Computed values

monoclinic Ba₂CoSi₂O₇, (110) face, O termination above O and Si
functional: r²SCAN+U
out-of-plane displacement of outer oxygen atoms (positive away from the slab centre): -0.41 Å

BaAgTeF (No. 129), (101) face, Ba termination above AgF
functional: r²SCAN+rVV10
out-of-plane displacement of outer barium atoms (positive away from the slab centre): -0.28 Å